Crystal, Space group, Case, Theory, Remark, Formation energy [eV/atom]
TaVN2, Imm2, -, DFT-r2SCAN, -, -1.3
tetragonal LiLaTa2O7, No. 119, -, AM05, doubtful: it includes the strain energy of another functional's geometry, -3.1
monoclinic ordered BiSbSe1.5Te1.5, No. 12, -, MACE-MPA-0 (machine-learned potential), -, -0.3
rhombohedral AuAlNCl, No. 160, -, vdW-DF-cx, -, 0.1
orthorhombic AgInSnO4, No. 26, -, DFT-r2SCAN, -, -1.4
GeSb2Se4, -, free-standing 2D crystal, DFT-PBEsol, -, -0.2
trigonal ordered In0.75Ga0.25P, No. 156, -, PET-OMAD-S (machine-learned potential), -, -0.2
tetragonal La3FeAl2O9, No. 123, -, DFT (LDA), doubtful: it includes the strain energy of another functional's geometry, -3.4
hexagonal CoAg, No. 187, -, DFT-PBE, -, 0.4
monoclinic ordered Zr0.5Ti0.5SnSe4, No. 10, -, vdW-DF-cx, -, -0.8
tetragonal TlAl2CAs, No. 99, -, rev-vdW-DF2, -, 0.1
cubic CuHg3, No. 221, -, MACE-MPA-0 (machine-learned potential), -, 0.3
cubic YTiO3, No. 221, -, MACE-MPA-0 (machine-learned potential), -, -3.1
FeCoNi, I4mm, -, DFT-r2SCAN, doubtful: it includes the strain energy of another functional's geometry, 0.0
cubic NiV2, No. 225, -, PET-OMat-S (machine-learned potential), -, 0.5
rhombohedral MgNiO2, No. 166, -, DFT-r2SCAN, doubtful: it includes the strain energy of another functional's geometry, -2.1